First-principles data

compound; space group; case; theory; result; experiment
CsIBr2 (cesium dibromoiodate(I)); R-3m; -; r2SCAN+rVV10; ΔHf -1.13 eV/atom; -
Sc3Pt5; P63/mmc; -; PBE; "ρ 13.48 g/cm^3; E_compound − E_competing phases 360 meV/atom; E_coh per atom 5.79 eV/atom; Fermi-level density of states 0.65 per eV per atom"; -
Ni4UP2; P42/mnm; -; the free ion's multiplets; free-ion μ_eff of the f ion at 300 K 3.7 μ_B; -
NaLaS2 (sodium lanthanum disulfide); P63mc; -; HSE06; calculated E_gap 3.49 eV; -
Li2Fe2S2O8F3; P1; -; r2SCAN+U; volume 12.5 Å³ per atom; -
anti-K2NiF4-type K4OBr2; -; -; HSE06; calculated E_gap 2.19 eV; -
ScFe6Co6; C2/m; -; PBE; magnetic moment per atom 1.96 Bohr magnetons per atom; -
Cu4La2Ca2O9; C2/m; -; r2SCAN+rVV10; "shear modulus of elasticity 64 GPa; E-modulus 165 GPa"; -
Ca2AgBiS4; Cmmm; -; r²SCAN; ΔHf -1.39 eV/atom; -
TlGaS2O8; P321; -; r²SCAN; "ρ 4.44 g/cm^3; E_compound − E_competing phases 46 meV/atom; E_coh per atom 4.32 eV/atom"; -
VCsOF3; P4bm; -; constrained RPA (on PBEsol's bands without spin); "constrained-RPA on-site interaction U for the frontier d manifold 3.9 eV; U_cRPA/W for the frontier d states 4.66; ratio of the intersite electron-transfer energy cost to the hopping-induced orbital broadening 4.34"; -
AgPdSe2O8; P-1; -; r²SCAN; magnetic moment per atom 0.00 Bohr magnetons per atom; -
BaB2O3F2; P21; start: r²SCAN; GW (G0W0 from r2SCAN); calculated E_gap 10.55 eV; -
SrBeGe2S6; I4/mcm; -; HSE06; calculated min. direct gap 3.25 eV; -
LiFeO2 (lithium iron dioxide); P4/mbm; -; r2SCAN+U; ΔHf -1.82 eV/atom; LiFeO2 (cubic, Fm-3m): formation enthalpy = -769 kJ/mol, or -1.993 eV/atom (298 K)
Au2O3 (gold sesquioxide); Fdd2; -; HSE06; magnetic moment per atom 0.00 Bohr magnetons per atom; -